crystal & space group & method & result \\
\hline
Al₂Hf₃In₃ & P6̄2m, No. 189 & vdW-DF3-opt2 & electronic density of states near the Fermi level (within about 0.2 eV) 0.551 states/eV per atom \\
Ag₂Al₆Cu & P3̄m1, No. 164 & PBEsol & electrical resistivity at 300 K 6.2 μΩ·cm \\
Br₄S₄TiZr & C2, No. 5 & HSE06+D3(BJ) & E_f -1.39 eV/atom \\
F₆Ge₄S & R3, No. 146 & SevenNet-l3i5+D3(BJ) (machine-learned potential) & volume per atom 18.0 Å3/atom \\